Computed values

wurtzite aluminum nitride (#186), interstitial Al, charge +2, spin 1/2, about C3v symmetry, nucleus: Al with 4 N at 1.83 to 2.21 Å and 1 Al at 2.41 Å, 2.41 Å from the atom with the most spin, mean of 3 alike
functional: DD-PBE0 on HSE06 geometries
remark: this charge is never the stable one; the isotropic part lacks core polarization
isotropic ²⁷Al hyperfine coupling a: -17.3 MHz
axial ²⁷Al hyperfine coupling b (A∥ = a + 2b): 4.57 MHz

θ-alumina, Al vacancy defect, charge -1, spin 1, on the Al site with 4 O at a mean 1.77 Å, about C2h symmetry, nucleus: Al with 6 O at 1.89 to 1.96 Å, part of the defect, 3.61 Å from the atom with the most spin
functional: DD-PBE0 on HSE06 geometries
remark: the isotropic part lacks core polarization
isotropic ²⁷Al hyperfine coupling a: -0.43 MHz
axial ²⁷Al hyperfine coupling b (A∥ = a + 2b): 0.42 MHz